Crystal & Symmetry & System & Functional & Remark & Result \\
\hline
YSc$_2$Pd$_4$Zn & #166 & (11$\bar{2}$0) facet, 9.1 Å slab & HISS & doubtful: it includes the strain energy of another functional's geometry & surface formation energy 1.19 J m⁻² \\
MgSi$_2$O$_5$ & #63 & (001) facet, 9.6 Å slab & MS0 & - & VBM depth below vacuum 7.48 eV \\
BaSrCo$_3$O$_5$ & #44 & - & HSE06 & - & net magnetic moment μ 0.70 μB/atom \\
BaAu2SnSe4 & I222 & - & mBJ & - & effective mass of electrons 0.58 mₑ \\
ordered Mg$_{0.2}$Cd$_{0.8}$S & #119 & - & r2SCANh & - & computed largest energy gap near the Fermi level 2.441 eV; computed E$_{LUMO}$ − E$_{HOMO}$ 2.441 eV \\
Pt4SSe6Te & P1 & As substituting for S, 1 in 4 & r2SCAN+rVV10 & - & a 3.759 angstrom; b-axis lattice constant 6.507 angstrom; lattice constant c 11.07 angstrom; average nearest-neighbor distance at the 3-coordinate dopant site 2.524 angstrom; ΔV$_{atom}$/V$_{atom}$ -0.419 % \\
TiIrCoSi & #216 & In$_{\mathrm{Si}}$ defect, site fraction 1/8 & r2SCAN & not the ground state & net spin magnetic moment per cell 15 Bohr magnetons; largest atomic spin magnetic moment 1.614 Bohr magnetons \\
Li2WF6 & P-31m & neutral H interstitial, 27-atom cell, from the pure elements & OFR2 & doubtful: it includes the strain energy of another functional's geometry & formation enthalpy 2.19 eV \\
Sc2NS & P63/mmc & (11-20) surface, 5.0 Å film & HSE06 & - & computed bandgap 0.00 eV \\
Na$_3$SmBr$_6$ & #148 & - & r2SCAN & doubtful: it includes the strain energy of another functional's geometry & formation enthalpy -1.98 eV per atom \\
BeGaAlSe$_4$ & #82 & Vac$_{\mathrm{Be}}^{×}$ defect, 56-atom simulation cell & MS0 & - & computed largest energy gap near the Fermi level 1.005 eV; computed E$_{LUMO}$ − E$_{HOMO}$ 1.005 eV \\
NiSn$_4$ & #125 & (100) facet, 9.4 Å slab & r2SCAN & - & electron work function 4.45 eV \\
Ru$_2$Co$_8$In$_5$Ga & #139 & - & PBEsol & - & theoretical density 10.04 g cm⁻³; avg. NN distance r$_{NN}$ 2.571 angstrom; a 4.204 angstrom; lattice constant c 24.66 angstrom; average nearest-neighbor distance around Ga (CN = 12) 2.695 angstrom; average nearest-neighbor distance around In (CN = 12) 2.761 angstrom \\
WMo3P6As2 & Cm & O substituting for P (site 2 of 6), 1 in 18 & AM05+U & - & density of states within about 0.4 eV of the Fermi energy 0.201 states/eV per atom \\
ZnNbF$_6$ & #149 & (11$\bar{2}$0) facet, 12.5 Å slab & LDA & doubtful & electron work function 5.21 eV \\
Ca2HgI4 & R-3m & sheet, 1 layer & HSE06 & - & computed bandgap 3.98 eV \\